Calculated properties

rev-vdW-DF2 predicts that monoclinic AgAuBr4 (silver gold bromide) (space group C2/m, No. 12) has a heat of formation of -0.40 eV atom⁻¹. vdW-DF2 predicts that monoclinic silicon(IV) oxide (space group C2/m, No. 12) has a heat of formation of -2.63 eV atom⁻¹. Measurements on SiO2 (α quartz, P3121) find a formation enthalpy of -911 kJ/mol (298.15 K). SevenNet-0 (machine-learned potential) predicts that ScAg4Sn (space group F-43m) has a heat of formation of -0.16 eV atom⁻¹. r2SCAN predicts that hexagonal SrSi4O9 (space group P-6c2, No. 188) has a heat of formation of -3.11 eV atom⁻¹. PET-OMat-S+D3(BJ) (machine-learned potential) predicts that monoclinic Sc4S2TeSeCl4 (space group Cm, No. 8) has a heat of formation of -1.98 eV atom⁻¹. r2SCAN+rVV10 gives Mg3Zr2TaZn3Sn3 (space group P-1) (P-1 order with 44% unlike pairs) (remark: doubtful: it includes the strain energy of another functional's geometry) a heat of formation of -0.19 eV atom⁻¹. PBEsol gives tetragonal Cu-Pd-Cd compound CuPd5Cd2 (space group I4/mmm, No. 139) a heat of formation of -0.24 eV atom⁻¹. PBEsol predicts that orthorhombic Zr-Sc-Rh-In compound Zr3Sc3Rh4In6 (space group Amm2, No. 38) has a heat of formation of -0.67 eV atom⁻¹.